DFT results

In$_{3}$GaP$_{4}$ in R$\bar{3}$m, at 6 GPa; r2SCAN; mean atomic volume 18.6 A^3/atom
La$_{2}$NiGa$_{4}$Ge$_{2}$ in I4/mmm; PBEsol; mean atomic volume 19.9 A^3/atom
MoWGe$_{4}$ in Cmmm, at 8 GPa; MACE-MPA-0 (machine-learned potential); mean atomic volume 14.9 A^3/atom
Mg$_{3}$Zn$_{3}$S$_{4}$Se$_{2}$ in P3m1; r2SCAN0; mean atomic volume 22.0 A^3/atom